First-principles data

Calculations on Al1 Mo7 (Cmmm, orthorhombic) with PBEsol yield an electron-phonon resistivity at 300 K of 25 micro-ohm cm.

With r2SCAN, we obtain for NiAs-type TiAs (at 4 GPa) an electron-phonon resistivity at 300 K of 32 micro-ohm cm.

Calculations on Zr3MoRh2 (P4/mmm) with r2SCAN yield an electron-phonon resistivity at 300 K of 25 micro-ohm cm.

Calculations on Al1 Ge1 Sc1 (Cmcm, orthorhombic) with PBEsol yield an electron-phonon resistivity at 300 K of 21 micro-ohm cm.

Calculations on Ni1 Si4 Ti1 (P4/mmm, tetragonal) (ε_biax = +0.8% in the (100) plane) with r2SCAN yield an electron-phonon resistivity at 300 K of 16 micro-ohm cm.

Calculations on Ru2PtNi (Cmmm) (+1.6% biaxial strain in the (100) plane) with PBEsol yield an electron-phonon resistivity at 300 K of 15 micro-ohm cm.

Calculations on Ge1 Nb1 Ti1 (P-62m, hexagonal) with r2SCAN (remark: doubtful) yield an electron-phonon resistivity at 300 K of 125 micro-ohm cm.

Calculations on Hf1 Mo1 Ta1 W1 (F-43m, cubic) (constrained to the TaNbWMo lattice) with PBEsol yield an electron-phonon resistivity at 300 K of 9 micro-ohm cm.

Calculations on BaLaCd2Zn2 (P-3m1) with PBEsol yield an electron-phonon resistivity at 300 K of 85 micro-ohm cm.

Calculations on alpha-Al with r2SCAN yield an electron-phonon resistivity at 300 K of 2 micro-ohm cm. Experiment gives it a resistivity of 2.8 μΩ cm (bulk value).

With r2SCAN, we obtain for Ba1 Cu2 In1 S4 (I-42m, tetragonal) (remark: doubtful) an electron-phonon resistivity at 300 K of 166 micro-ohm cm.

With r2SCAN, we obtain for Si6 V1 W1 Zr1 (Fmm2, orthorhombic) an electron-phonon resistivity at 300 K of 27 micro-ohm cm.

Calculations on Sc1 Zn2 Zr1 (Fm-3m, cubic) with PBEsol yield an electron-phonon resistivity at 300 K of 48 micro-ohm cm.

With r2SCAN, we obtain for Au1 La1 Pd1 Rh1 (Pmmm, orthorhombic) an electron-phonon resistivity at 300 K of 14 micro-ohm cm.

Calculations on rock-salt TiN (ε_biax = +2.4% in the (111) plane) with r2SCAN yield an electron-phonon resistivity at 300 K of 20 micro-ohm cm. Experiment gives unstrained TiN (rock-salt, Fm-3m) a resistivity of 25 μΩ cm.

With PBEsol, we obtain for Al1 N1 Ti1 V1 (P-6m2, hexagonal) an electron-phonon resistivity at 300 K of 36 micro-ohm cm.

Calculations on Al7 Ir1 (Cmmm, orthorhombic) with PBEsol yield an electron-phonon resistivity at 300 K of 16 micro-ohm cm.

Calculations on Ca2 Cu1 Pd2 (Immm, orthorhombic) with r2SCAN yield an electron-phonon resistivity at 300 K of 8 micro-ohm cm.

With PBEsol, we obtain for In1 Ir2 W1 (P4/mmm, tetragonal) an electron-phonon resistivity at 300 K of 10 micro-ohm cm.

Calculations on C1 N1 Ti4 (I-4m2, tetragonal) with r2SCAN yield an electron-phonon resistivity at 300 K of 29 micro-ohm cm.

With PBEsol, we obtain for WTaGeSi3 (Cm) an electron-phonon resistivity at 300 K of 14 micro-ohm cm.

With PBEsol, we obtain for Al5 Cu1 Ti4 (P-6m2, hexagonal) an electron-phonon resistivity at 300 K of 47 micro-ohm cm.

With PBEsol, we obtain for ordered Ta0.25Nb0.75 (P4/nmm, tetragonal) an electron-phonon resistivity at 300 K of 19 micro-ohm cm.

With r2SCAN, we obtain for WRu2Ag (Ama2) an electron-phonon resistivity at 300 K of 46 micro-ohm cm.